{"compound": "Hf₂ZrSTeSe₄", "space_group": "Cm", "method": "r²SCAN+rVV10", "remark": "doubtful: it includes the strain energy of another functional's geometry", "formation energy [eV/atom]": -1.52}
{"compound": "Sc₃RuIr₂P₃", "space_group": "Amm2", "method": "PET-OMat-S (machine-learned potential)", "formation energy [eV/atom]": -1.19}
{"compound": "MgZnO2", "space_group": "Pmn21", "method": "DFT-PBE", "formation energy [eV/atom]": -2.05}
{"compound": "HgZnTe2", "space_group": "P3m1", "method": "DFT-PBEsol", "formation energy [eV/atom]": -0.19}
{"compound": "rock-salt KCl", "space_group": "Fm-3m", "method": "DFT-PBE", "formation energy [eV/atom]": -2.00, "measured": "formation enthalpy -104.4 kcal/mol (from solid metal and gaseous halogen)"}
{"compound": "WMoTe₃S", "system": "two-dimensional (2D) nanosheet", "method": "rSCAN", "remark": "doubtful: it includes the strain energy of another functional's geometry", "formation energy [eV/atom]": -0.37}
{"compound": "SrPbNb₂O₆", "space_group": "Fm-3m", "method": "DFT-PBEsol", "formation energy [eV/atom]": -2.49}
{"compound": "CaY₂Se₄", "space_group": "P2/m", "method": "PET-OMat-S (machine-learned potential)", "formation energy [eV/atom]": -1.93}